When MgCuAs (P4/nmm, no. 129) is calculated with DFT (r2SCAN), the mean on-site interatomic force constant (IFC) for Mg is 65 N/m, the mean on-site interatomic force constant (IFC) for Cu is 51 N/m and the mean on-site interatomic force constant (IFC) for As is 116 N/m.
When ScP3O9 (Cc, no. 9) is calculated with DFT (r2SCAN), the mean on-site interatomic force constant (IFC) for Sc is 271 N/m, the mean on-site interatomic force constant (IFC) for P is 1043 N/m and the mean on-site interatomic force constant (IFC) for O is 400 N/m.
We ran r2SCAN+rVV10 on MnAs2S4 (C2/m, no. 12) and found that its mean on-site interatomic force constant (IFC) for Mn is 83 N/m, its mean on-site interatomic force constant (IFC) for As is 132 N/m and its mean on-site interatomic force constant (IFC) for S is 106 N/m.
We ran DFT (r2SCAN) on BaGe3 (P63/mmc) and found that its mean on-site interatomic force constant (IFC) for Ba is 55 N/m and its mean on-site interatomic force constant (IFC) for Ge is 78 N/m.
When Sr2CaAs2 (Ibam) is calculated with r2SCAN+rVV10, the mean on-site interatomic force constant (IFC) for Sr is 60 N/m, the mean on-site interatomic force constant (IFC) for Ca is 95 N/m and the mean on-site interatomic force constant (IFC) for As is 81 N/m.
When alpha-Cu2V2O7 is calculated with DFT (r2SCAN), the mean on-site interatomic force constant (IFC) for Cu is 193 N/m, the mean on-site interatomic force constant (IFC) for V is 735 N/m and the mean on-site interatomic force constant (IFC) for O is 247 N/m.
When MnInAlSe4 (I-4) is calculated with r2SCAN+rVV10, the mean on-site interatomic force constant (IFC) for Mn is 103 N/m, the mean on-site interatomic force constant (IFC) for In is 143 N/m, the mean on-site interatomic force constant (IFC) for Al is 172 N/m and the mean on-site interatomic force constant (IFC) for Se is 125 N/m.
We ran DFT (r2SCAN) on LuY3O6 (C2, no. 5) and found that its mean on-site interatomic force constant (IFC) for Lu is 254 N/m, its mean on-site interatomic force constant (IFC) for Y is 251 N/m and its mean on-site interatomic force constant (IFC) for O is 168 N/m.
When Ag2F3 (C2/c, no. 15) is calculated with DFT (r2SCAN), the mean on-site interatomic force constant (IFC) for Ag is 131 N/m and the mean on-site interatomic force constant (IFC) for F is 73 N/m.
When Gd4Ru6O19 (I23, no. 197) is calculated with DFT (r2SCAN), the mean on-site interatomic force constant (IFC) for Gd is 106 N/m, the mean on-site interatomic force constant (IFC) for Ru is 559 N/m and the mean on-site interatomic force constant (IFC) for O is 209 N/m.
When CsCl-type LaTl is calculated with DFT (r2SCAN), the mean on-site interatomic force constant (IFC) for La is 61 N/m and the mean on-site interatomic force constant (IFC) for Tl is 44 N/m.
When Na5CaBr7 (Cmcm) is calculated with r2SCAN+rVV10, the mean on-site interatomic force constant (IFC) for Na is 34 N/m, the mean on-site interatomic force constant (IFC) for Ca is 58 N/m and the mean on-site interatomic force constant (IFC) for Br is 45 N/m.
We ran r2SCAN+rVV10 on BaGeSe2 (Pmc21, no. 26) and found that its mean on-site interatomic force constant (IFC) for Ba is 80 N/m, its mean on-site interatomic force constant (IFC) for Ge is 100 N/m and its mean on-site interatomic force constant (IFC) for Se is 83 N/m.
When ErBi2O4I (P4/mmm, no. 123) is calculated with DFT (r2SCAN), the mean on-site interatomic force constant (IFC) for Er is 174 N/m, the mean on-site interatomic force constant (IFC) for Bi is 210 N/m, the mean on-site interatomic force constant (IFC) for O is 152 N/m and the mean on-site interatomic force constant (IFC) for I is 45 N/m.
We ran DFT (r2SCAN) on Ba4LaRu3O12 (C2/m, no. 12) and found that its mean on-site interatomic force constant (IFC) for Ba is 73 N/m, its mean on-site interatomic force constant (IFC) for La is 220 N/m, its mean on-site interatomic force constant (IFC) for Ru is 545 N/m and its mean on-site interatomic force constant (IFC) for O is 158 N/m.
When Ag2SiTe3 (Cc, no. 9) is calculated with r2SCAN+rVV10, the mean on-site interatomic force constant (IFC) for Ag is 53 N/m, the mean on-site interatomic force constant (IFC) for Si is 165 N/m and the mean on-site interatomic force constant (IFC) for Te is 117 N/m.
We ran r2SCAN+rVV10 on TaOI2 (C2/m, no. 12) and found that its mean on-site interatomic force constant (IFC) for Ta is 302 N/m, its mean on-site interatomic force constant (IFC) for O is 199 N/m and its mean on-site interatomic force constant (IFC) for I is 95 N/m.
We ran DFT (r2SCAN) on Na3Y(CO3)3 (Ama2) and found that its mean on-site interatomic force constant (IFC) for Na is 56 N/m, its mean on-site interatomic force constant (IFC) for Y is 224 N/m, its mean on-site interatomic force constant (IFC) for C is 909 N/m and its mean on-site interatomic force constant (IFC) for O is 395 N/m.
We ran DFT (r2SCAN) on CsTcO4 (Pnma) and found that its mean on-site interatomic force constant (IFC) for Cs is 30 N/m, its mean on-site interatomic force constant (IFC) for Tc is 1148 N/m and its mean on-site interatomic force constant (IFC) for O is 276 N/m.
When AgScP2O7 (C2, no. 5) is calculated with DFT (r2SCAN), the mean on-site interatomic force constant (IFC) for Ag is 71 N/m, the mean on-site interatomic force constant (IFC) for Sc is 242 N/m, the mean on-site interatomic force constant (IFC) for P is 987 N/m and the mean on-site interatomic force constant (IFC) for O is 353 N/m.
When CaTiF5 (C2/c, no. 15) is calculated with r2SCAN+U, the mean on-site interatomic force constant (IFC) for Ca is 140 N/m, the mean on-site interatomic force constant (IFC) for Ti is 377 N/m and the mean on-site interatomic force constant (IFC) for F is 114 N/m.
When BiSb7Te12 (C2/m, no. 12) is calculated with r2SCAN+rVV10, the mean on-site interatomic force constant (IFC) for Bi is 71 N/m, the mean on-site interatomic force constant (IFC) for Sb is 67 N/m and the mean on-site interatomic force constant (IFC) for Te is 65 N/m.
When luzonite-type Ga3AlAs4 is calculated with DFT (r2SCAN), the mean on-site interatomic force constant (IFC) for Ga is 151 N/m, the mean on-site interatomic force constant (IFC) for Al is 165 N/m and the mean on-site interatomic force constant (IFC) for As is 180 N/m.
We ran DFT (r2SCAN) on Cu2Mg7O9 (P-1) and found that its mean on-site interatomic force constant (IFC) for Cu is 186 N/m, its mean on-site interatomic force constant (IFC) for Mg is 186 N/m and its mean on-site interatomic force constant (IFC) for O is 188 N/m.
When EuI2 (Pnma, no. 62) is calculated with r2SCAN+rVV10, the mean on-site interatomic force constant (IFC) for Eu is 60 N/m and the mean on-site interatomic force constant (IFC) for I is 46 N/m.
We ran DFT (r2SCAN) on Zr5Ir3 (P63/mcm, no. 193) and found that its mean on-site interatomic force constant (IFC) for Zr is 135 N/m and its mean on-site interatomic force constant (IFC) for Ir is 115 N/m.
We ran DFT (r2SCAN) on antiperovskite Sc3SnC and found that its mean on-site interatomic force constant (IFC) for Sc is 143 N/m, its mean on-site interatomic force constant (IFC) for Sn is 99 N/m and its mean on-site interatomic force constant (IFC) for C is 182 N/m.
We ran r2SCAN+rVV10 on SrMg2BiSb (P3m1) and found that its mean on-site interatomic force constant (IFC) for Sr is 57 N/m, its mean on-site interatomic force constant (IFC) for Mg is 67 N/m, its mean on-site interatomic force constant (IFC) for Bi is 90 N/m and its mean on-site interatomic force constant (IFC) for Sb is 91 N/m.
When ZnCl2 (I-42d) is calculated with r2SCAN+rVV10, the mean on-site interatomic force constant (IFC) for Zn is 127 N/m and the mean on-site interatomic force constant (IFC) for Cl is 92 N/m.
When Gd3InO6 (R-3) is calculated with DFT (r2SCAN), the mean on-site interatomic force constant (IFC) for Gd is 239 N/m, the mean on-site interatomic force constant (IFC) for In is 258 N/m and the mean on-site interatomic force constant (IFC) for O is 155 N/m.
We ran r2SCAN+U on SrMnTeO6 (P312, no. 149) and found that its mean on-site interatomic force constant (IFC) for Sr is 100 N/m, its mean on-site interatomic force constant (IFC) for Mn is 491 N/m, its mean on-site interatomic force constant (IFC) for Te is 737 N/m and its mean on-site interatomic force constant (IFC) for O is 241 N/m.
When Sc2V2O7 (P-1) is calculated with r2SCAN+U, the mean on-site interatomic force constant (IFC) for Sc is 229 N/m, the mean on-site interatomic force constant (IFC) for V is 469 N/m and the mean on-site interatomic force constant (IFC) for O is 204 N/m.